| crystal | space group | system | method | remark | specific surface energy [J/m2] |
|---|---|---|---|---|---|
| YWN3 (100) | Ama2 | 3.7 Å thin film | MACE-MPA-0 (machine-learned potential) | - | 1.11 |
| Np (100) | P4/nmm | 4.6 Å thin film | r2SCAN+SOC | doubtful: it includes the strain energy of another functional's geometry | 1.91 |
| Pt8Ni (001) | I4/mmm | 5.8 Å thin film | PET-OMat-S (machine-learned potential) | - | 1.95 |
| TaPd2Au6 | C2/m | (001) surface, 12.2 Å film | MS-B86bl | doubtful: it includes the strain energy of another functional's geometry | 1.13 |
| CsCo2S2 | I4/mmm | (101) surface, 10.7 Å film | PBEsol | - | 0.58 |
| BiAlO3 (001) | Pcca | 4.9 Å thin film | r2SCAN | - | 1.10 |
| Fe3Co2Ni2 (11-20) | R3m | 6.2 Å thin film | LDA | doubtful: it includes the strain energy of another functional's geometry | 3.18 |
| HfTiCoIn (110) | P4mm | 8.4 Å thin film | PET-OMat-S (machine-learned potential) | - | 1.25 |
| PbTi2O5 (100) | Pmmn | 5.6 Å thin film | WC | doubtful: it includes the strain energy of another functional's geometry | 0.89 |
| VRh2Pt (100) | Ama2 | 4.3 Å thin film | r2SCAN | - | 2.20 |
| ThAu2Si2 | I4/mmm | (100) surface, 8.6 Å film | PBEsol | - | 1.34 |
| AlTiTaO6 (100) | P42nm | 9.2 Å thin film | PBEsol | - | 1.12 |